First-principles data

With DFT (r2SCAN), we obtain for Ba2ZnGa4Ge3 (space group P-4m2) an unscreened Drude plasma energy of 4.64 eV, a smallest eigenvalue of the unscreened plasma frequency tensor of 1.22 eV, a lowest bulk plasmon energy of 12.35 eV, a localized surface plasmon resonance quality factor −ε1/ε2 at 633 nm of 0.09, a solar absorptance of an opaque sample of 39 % and a light transmittance τv of a 10 nm layer of 19 %.